Simulation summary

We ran r²SCAN on Ca7Zn8Os(CO3)16 [No. 148] and found that its density is 3.86 g cm⁻³, its E_hull (compound itself excluded from the hull) is 37 meV atom⁻¹ and its atomisation energy per atom is 5.54 eV atom⁻¹.

When TaRu2Al2 [I4/mmm] is calculated with r²SCAN, the density is 10.03 g cm⁻³, the E_hull (compound itself excluded from the hull) is 135 meV atom⁻¹ and the density of states at the Fermi energy is 0.48 per eV per atom.

We ran r²SCAN on Rh3CuH [No. 164] and found that its density is 11.12 g cm⁻³, its E_hull (compound itself excluded from the hull) is 79 meV atom⁻¹, its atomisation energy per atom is 4.44 eV atom⁻¹ and its density of states at the Fermi energy is 1.06 per eV per atom.

When SiSbAs [No. 55] is calculated with r²SCAN, the density is 4.51 g cm⁻³, the E_hull (compound itself excluded from the hull) is 45 meV atom⁻¹ and the atomisation energy per atom is 3.40 eV atom⁻¹.

When CuMgSbO4 [No. 74] is calculated with r²SCAN, the density is 5.53 g cm⁻³, the E_hull (compound itself excluded from the hull) is 147 meV atom⁻¹ and the atomisation energy per atom is 4.45 eV atom⁻¹.

We ran r2SCAN+rVV10 on Na2Ba2Te3 [No. 199] and found that its density is 4.51 g cm⁻³ and its atomisation energy per atom is 3.58 eV atom⁻¹.

We ran GGA-PBEsol on Zr3Os3BP2 [No. 189] and found that its density is 11.70 g cm⁻³ and its density of states at the Fermi energy is 0.33 per eV per atom.

When Mn2Al3Si [No. 5] is calculated with r²SCAN, the density is 4.55 g cm⁻³, the E_hull (compound itself excluded from the hull) is 79 meV atom⁻¹, the atomisation energy per atom is 3.86 eV atom⁻¹ and the density of states at the Fermi energy is 0.28 per eV per atom.

We ran r²SCAN on HfFe2Si2 [I4/mmm] (no spin) and found that its density is 8.62 g cm⁻³, its atomisation energy per atom is 5.44 eV atom⁻¹ and its density of states at the Fermi energy is 0.495 per eV per atom.

When barium oxide [No. 194] is calculated with r²SCAN, the density is 6.08 g cm⁻³, the E_hull (compound itself excluded from the hull) is 11 meV atom⁻¹ and the atomisation energy per atom is 5.19 eV atom⁻¹. Experimentally, BaO (Fm-3m) has a density of 5.992 g/cm³ and a cohesive energy of 5.09 eV per atom.

When tetragonal barium molybdate is calculated with r²SCAN, the density is 4.90 g cm⁻³, the E_hull (compound itself excluded from the hull) is -114 meV atom⁻¹ and the atomisation energy per atom is 5.91 eV atom⁻¹. In the lab, BaMoO4 (I41/a) shows a density of 4.975 g/cm³ (298 K).

We ran r2SCAN+rVV10 on Ti2O3S [No. 129] and found that its density is 4.27 g cm⁻³, its E_hull (compound itself excluded from the hull) is 238 meV atom⁻¹ and its atomisation energy per atom is 6.25 eV atom⁻¹.

When Sr7Sn23Sb2O32 [No. 1] (spin polarization neglected) is calculated with HSE, the density is 5.61 g cm⁻³.

When Ca3FeO4 [No. 8] is calculated with r²SCAN, the density is 3.91 g cm⁻³, the E_hull (compound itself excluded from the hull) is 108 meV atom⁻¹ and the atomisation energy per atom is 5.46 eV atom⁻¹.

When PdAu3Re4N8 [No. 194] is calculated with r²SCAN, the density is 13.95 g cm⁻³, the E_hull (compound itself excluded from the hull) is 0 meV atom⁻¹, the atomisation energy per atom is 5.25 eV atom⁻¹ and the density of states at the Fermi energy is 0.18 per eV per atom.

We ran r2SCAN+rVV10 on Ba4SrNiBi2 [No. 55] and found that its density is 5.88 g cm⁻³, its E_hull (compound itself excluded from the hull) is 69 meV atom⁻¹, its atomisation energy per atom is 3.31 eV atom⁻¹ and its density of states at the Fermi energy is 0.39 per eV per atom.

When Ti4V20W11Ag5 [P4/mmm] is calculated with GGA-PBEsol, the density is 10.84 g cm⁻³, the E_hull (compound itself excluded from the hull) is 28 meV atom⁻¹ and the density of states at the Fermi energy is 1.10 per eV per atom.

When TaZn2Al [No. 123] is calculated with r²SCAN, the density is 9.44 g cm⁻³, the E_hull (compound itself excluded from the hull) is 43 meV atom⁻¹, the atomisation energy per atom is 3.82 eV atom⁻¹ and the density of states at the Fermi energy is 0.20 per eV per atom.

We ran r2SCAN+rVV10 on CdSnF6 [No. 14] (spin polarization neglected) and found that its density is 4.83 g cm⁻³ and its atomisation energy per atom is 3.93 eV atom⁻¹.

When Ca15CuO16 [No. 12] is calculated with r2SCAN0, the density is 3.57 g cm⁻³ and the E_hull (compound itself excluded from the hull) is 30 meV atom⁻¹.

When Ba2Th2SbAs3 [No. 166] is calculated with r2SCAN+rVV10, the density is 6.79 g cm⁻³, the E_hull (compound itself excluded from the hull) is 37 meV atom⁻¹ and the atomisation energy per atom is 5.11 eV atom⁻¹.

We ran r²SCAN on ScTaB3 [No. 63] (spin polarization neglected) and found that its density is 8.24 g cm⁻³, its atomisation energy per atom is 6.97 eV atom⁻¹ and its density of states at the Fermi energy is 0.269 per eV per atom.

When La2Hf3NTe2 [No. 139] is calculated with r²SCAN, the density is 9.10 g cm⁻³, the E_hull (compound itself excluded from the hull) is 180 meV atom⁻¹, the atomisation energy per atom is 5.80 eV atom⁻¹ and the density of states at the Fermi energy is 0.58 per eV per atom.

We ran HSEsol on Mg16Zn16OTe31 [No. 35] and found that its density is 4.72 g cm⁻³ and its E_hull (compound itself excluded from the hull) is 59 meV atom⁻¹.